First-principles data

| crystal | symmetry | theory | volume V from ML-potential-only geometry optimization [A^3/atom] | ΔE$_f$ (MLIP-only relaxation) [eV atom⁻¹] | MLIP E$_{hull}$ (MLIP-relaxed structure) [meV per atom] |
|---|---|---|---|---|---|
| Rh$_3$S$_4$ | C2/m | the learned potential PET-MAD, at its own relaxed structure and not DFT's | 16.22 | -0.563 | 63 |